Calculated properties

Task: estimate the PBE+D3 result for a two-dimensional structure of BiSbSeTe2 (remark: doubtful: it includes the strain energy of another functional's geometry).
Answer: heat of formation -0.15 eV/atom